- monoclinic Na6SiO4(O2)2 [P2_1/m, monoclinic]: r2SCAN mass density 2.39 g/cm3, energy relative to competing phases 94 meV/atom, E_coh per atom 3.87 eV/atom